With DFT (PBEsol), we obtain for AlF₆Mo (space group Fm3̄m) a highest spin magnetic moment among all atomic sites of 2.474 μB.
Calculations on CdF₆Mo (space group R3̄) (+1.6% biaxial strain in the (0001) plane, other dimensions held) with r2SCAN meta-GGA yield a highest spin magnetic moment among all atomic sites of 1.283 μB.